Simulation summary

We ran HSE06 on a sheet of In2Si2TeS5 (remark: doubtful: the cell and its end members may not have kept one structure) and found that its energy of mixing from InSiTe3 and InSiS3 as such sheets is 14.15 meV/atom. When Au substituting for Ag (site 2 of 2) in Ag3PSe4 in Pmn21 (1 in 12) is calculated with PET-OMat-S+D3(BJ) (machine-learned potential), the substitution energy is 0.28 eV. When the (100) surface of CaAu2In2 in I4/mmm (6.5 Å film) is calculated with HISS (remark: doubtful), the density of states within about 0.2 eV of the Fermi level is 0.536 states/eV per atom. We ran optB86b-vdW on a neutral Zr-site vacancy in CuRh2Zr in Fm-3m (32-atom supercell) and found that its density of states within about 0.4 eV of the Fermi level is 0.787 states/eV per atom. We ran LDA on Au5Ir in P-1 and found that its magnetic moment is 0.00 μB per atom. When Nb4B7C in P-6m2 is calculated with MS-B86bl, the density of states within about 0.4 eV of the Fermi level is 0.203 states/eV per atom. We ran HSE06 on the (001) surface of ZrCo4P2 in P42/mnm (7.0 Å film) and found that its magnetic moment is 0.88 μB per atom. When a Ga-on-Zn substitution in Zn2Ir3 in R-3m (substitution level 1/14) is calculated with HSE06, the density of states within about 0.4 eV of the Fermi level is 0.382 states/eV per atom.